hexagonal Rb3MnNi2F9 (P63/mmc, hexagonal) | PBE+U | ΔEf -2.78 eV/atom
hexagonal TaAl5 (P6322, hexagonal) | MACE-MPA-0 (machine-learned potential) | ΔEf -0.20 eV/atom
tetragonal ordered RbSn0.5Ge0.5I3 (P4/mmm, tetragonal) | DFT (PBEsol) | ΔEf -1.00 eV/atom
BiSbSe2Te (R3m) | DFT-LDA | ΔEf -0.20 eV/atom
trigonal Pb3SSe2 (P-3m1, trigonal) | DFT (PBEsol) | ΔEf -0.33 eV/atom
trigonal ZnPbSeTe (P3m1, trigonal) | r2SCAN meta-GGA | ΔEf -0.48 eV/atom
orthorhombic Sn2CSi5 (Cmm2, orthorhombic) | DFT (PBEsol) | ΔEf 0.34 eV/atom
trigonal Pt4NiAl5 (P3m1, trigonal) | DFT (PBE) | ΔEf -0.71 eV/atom
InAs (Cmcm) | PBE+D3 | ΔEf -0.09 eV/atom [experiment: InAs (F-43m): formation enthalpy -58.6 kJ/mol (298 K)]
monoclinic InSbTe3 (Cc, monoclinic) | SevenNet-l3i5 (machine-learned potential) | ΔEf -0.15 eV/atom
triclinic ordered Mg0.5Zn0.5S0.75Se0.25 (P1, triclinic), P1 ordering, 50% unlike pairs | r2SCAN meta-GGA | ΔEf -1.26 eV/atom
cubic CaTi2S4 (Fd-3m, cubic) | DFT-LDA (remark: doubtful: it includes the strain energy of another functional's geometry) | ΔEf -1.54 eV/atom